As2FeV (space group P21/m); DFT (r2SCAN); largest atomic moment: 2.58 μB; magnetisation: 0.00 T; size of the spin polarisation at Fermi level: 0.0 %; lead of parallel spins over the best other order: -75.1 meV per magnetic atom